Simulation summary

## Sr2Pd3Ag4 [Fmmm]
MACE-MPA-0 (machine-learned potential) results
remark: without LO-TO splitting
highest zone-center phonon: 199 cm⁻¹